DFT results

When trigonal RbY(SeO4)2 (space group P-3) is calculated with r2SCAN meta-GGA, the O 2p PDOS per atom integrated over occupied states is 4.9 and the centre of gravity of the occupied O 2p states with respect to the top of the valence band is -1.85 eV.
We ran r2SCAN meta-GGA on tetragonal SrRhO3 (space group I4/mcm) and found that its Rh 4d PDOS per atom integrated over occupied states is 7.0, its occupied Rh 4d band center relative to the Fermi level is -3.67 eV, its O 2p PDOS per atom integrated over occupied states is 5.0 and its occupied O 2p band center relative to the Fermi level is -3.46 eV.
We ran r2SCAN meta-GGA on orthorhombic ordered ScGa2.5Al0.5 (space group Pbam) and found that its Al 3p PDOS per atom integrated over occupied states is 2.0 and its occupied Al 3p band center relative to the Fermi level is -4.17 eV.
We ran r2SCAN meta-GGA on orthorhombic Ga3Al2P3S3 (space group Pmm2) and found that its Ga 4s PDOS per atom integrated over occupied states is 1.0, its centre of gravity of the occupied Ga 4s states with respect to the top of the valence band is -7.25 eV, its Ga 4p PDOS per atom integrated over occupied states is 1.8, its Al 3p PDOS per atom integrated over occupied states is 1.6, its P 3p PDOS per atom integrated over occupied states is 3.8 and its centre of gravity of the occupied P 3p states with respect to the top of the valence band is -2.96 eV.
We ran r2SCAN meta-GGA on RhPdSn2 (space group Pmc21) and found that its Rh 4d PDOS per atom integrated over occupied states is 8.5, its occupied Rh 4d band center relative to the Fermi level is -2.55 eV, its Pd 4d PDOS per atom integrated over occupied states is 9.3, its occupied Pd 4d band center relative to the Fermi level is -3.48 eV, its Sn 5s PDOS per atom integrated over occupied states is 1.4 and its occupied Sn 5s band center relative to the Fermi level is -7.60 eV.
When tetragonal Sr2Pd3AuBi4 (space group P-4m2) is calculated with r²SCAN+rVV10, the Bi 6p PDOS per atom integrated over occupied states is 3.7 and the occupied Bi 6p band center relative to the Fermi level is -3.10 eV.
We ran r²SCAN+rVV10 on monoclinic BiNpBr6 (space group C2/m) and found that its Br 4p PDOS per atom integrated over occupied states is 5.3 and its centre of gravity of the occupied Br 4p states with respect to the top of the valence band is -2.96 eV.
We ran r²SCAN+rVV10 on monoclinic C18H12CoN2S2 (space group P21/c) and found that its C 2p PDOS per atom integrated over occupied states is 2.6, its centre of gravity of the occupied C 2p states with respect to the top of the valence band is -6.03 eV, its S 3p PDOS per atom integrated over occupied states is 4.4 and its centre of gravity of the occupied S 3p states with respect to the top of the valence band is -3.19 eV.
We ran r2SCAN meta-GGA on tetragonal MgRh4CuGa2 (space group P4/mmm) and found that its Ga 4p PDOS per atom integrated over occupied states is 2.3 and its occupied Ga 4p band center relative to the Fermi level is -3.65 eV.
When C15b YMgNi4 is calculated with r2SCAN meta-GGA, the Y 4d PDOS per atom integrated over occupied states is 2.7, the occupied Y 4d band center relative to the Fermi level is -2.53 eV, the Ni 3d PDOS per atom integrated over occupied states is 8.9 and the occupied Ni 3d band center relative to the Fermi level is -1.78 eV.
When Ta2MnFeIr2Zn2 (space group P-4m2) is calculated with r2SCAN meta-GGA, the Ta 5d PDOS per atom integrated over occupied states is 4.2, the occupied Ta 5d band center relative to the Fermi level is -3.00 eV, the Mn 3d PDOS per atom integrated over occupied states is 5.7, the occupied Mn 3d band center relative to the Fermi level is -3.00 eV, the Fe 3d PDOS per atom integrated over occupied states is 6.9 and the occupied Fe 3d band center relative to the Fermi level is -2.07 eV.
When rhombohedral ZrZnPN (space group R-3m) is calculated with r2SCAN meta-GGA, the Zr 4d PDOS per atom integrated over occupied states is 2.2, the centre of gravity of the occupied Zr 4d states with respect to the top of the valence band is -4.43 eV, the Zn 3d PDOS per atom integrated over occupied states is 10, the centre of gravity of the occupied Zn 3d states with respect to the top of the valence band is -7.92 eV, the P 3p PDOS per atom integrated over occupied states is 4.5 and the centre of gravity of the occupied P 3p states with respect to the top of the valence band is -3.51 eV.
We ran r²SCAN+rVV10 on NiZrSnSe3 (space group Cmcm) and found that its Se 4p PDOS per atom integrated over occupied states is 4.5 and its occupied Se 4p band center relative to the Fermi level is -3.96 eV.
We ran r²SCAN+rVV10 on triclinic C15H15O2RuS (space group P-1) and found that its O 2p PDOS per atom integrated over occupied states is 4.5, its centre of gravity of the occupied O 2p states with respect to the top of the valence band is -6.20 eV, its S 3p PDOS per atom integrated over occupied states is 3.8 and its centre of gravity of the occupied S 3p states with respect to the top of the valence band is -4.15 eV.
We ran r2SCAN meta-GGA on hexagonal Ga2P3O9F3 (space group P63/m) and found that its O 2p PDOS per atom integrated over occupied states is 5.0, its centre of gravity of the occupied O 2p states with respect to the top of the valence band is -2.39 eV, its F 2p PDOS per atom integrated over occupied states is 5.5 and its centre of gravity of the occupied F 2p states with respect to the top of the valence band is -4.20 eV.
When CsTl2LaCl6 (space group R3) is calculated with r²SCAN+rVV10, the La 4f PDOS per atom integrated over occupied states is 0.2, the centre of gravity of the occupied La 4f states with respect to the top of the valence band is -1.28 eV, the Cl 3p PDOS per atom integrated over occupied states is 5.5 and the centre of gravity of the occupied Cl 3p states with respect to the top of the valence band is -1.58 eV.
We ran r2SCAN meta-GGA on ScMnCoSi2 (space group I-4m2) and found that its Sc 3d PDOS per atom integrated over occupied states is 1.9, its occupied Sc 3d band center relative to the Fermi level is -2.30 eV, its Mn 3d PDOS per atom integrated over occupied states is 5.8, its occupied Mn 3d band center relative to the Fermi level is -2.85 eV, its Co 3d PDOS per atom integrated over occupied states is 8.0 and its occupied Co 3d band center relative to the Fermi level is -2.16 eV.
We ran r2SCAN meta-GGA on tetragonal Mn2CoNi2PtAl2 (space group P-4m2) and found that its Pt 5d PDOS per atom integrated over occupied states is 9.1, its occupied Pt 5d band center relative to the Fermi level is -4.48 eV, its Al 3p PDOS per atom integrated over occupied states is 2.7 and its occupied Al 3p band center relative to the Fermi level is -4.09 eV.
When monoclinic Ba6AuAs2P (space group P21/c) is calculated with r²SCAN+rVV10, the As 4p PDOS per atom integrated over occupied states is 4.9, the centre of gravity of the occupied As 4p states with respect to the top of the valence band is -1.84 eV, the P 3p PDOS per atom integrated over occupied states is 5.0 and the centre of gravity of the occupied P 3p states with respect to the top of the valence band is -2.02 eV.
We ran r²SCAN+rVV10 on rhombohedral La8SiP3Cl4 (space group R-3m) and found that its P 3p PDOS per atom integrated over occupied states is 3.6, its occupied P 3p band center relative to the Fermi level is -2.94 eV, its Cl 3p PDOS per atom integrated over occupied states is 5.3 and its occupied Cl 3p band center relative to the Fermi level is -6.91 eV.
When rhombohedral La4ZnAl3 (space group R-3m) is calculated with r2SCAN meta-GGA, the La 5d PDOS per atom integrated over occupied states is 2.4, the occupied La 5d band center relative to the Fermi level is -1.73 eV, the La 4f PDOS per atom integrated over occupied states is 0.2, the occupied La 4f band center relative to the Fermi level is -0.91 eV, the Zn 3d PDOS per atom integrated over occupied states is 10 and the occupied Zn 3d band center relative to the Fermi level is -7.17 eV.
When Li3CaCuN2 (space group Imma) is calculated with r2SCAN meta-GGA, the Cu 3d PDOS per atom integrated over occupied states is 9.5, the centre of gravity of the occupied Cu 3d states with respect to the top of the valence band is -2.94 eV, the N 2p PDOS per atom integrated over occupied states is 4.8 and the centre of gravity of the occupied N 2p states with respect to the top of the valence band is -2.43 eV.
When monoclinic Rb3YNp2Te6 (space group C2/m) is calculated with r²SCAN+rVV10, the Te 5s PDOS per atom integrated over occupied states is 1.7, the centre of gravity of the occupied Te 5s states with respect to the top of the valence band is -10.42 eV, the Te 5p PDOS per atom integrated over occupied states is 4.8 and the centre of gravity of the occupied Te 5p states with respect to the top of the valence band is -2.07 eV.
When monoclinic RbSe2IO8 (space group C2/m) is calculated with r2SCAN meta-GGA, the O 2p PDOS per atom integrated over occupied states is 4.8 and the centre of gravity of the occupied O 2p states with respect to the top of the valence band is -2.64 eV.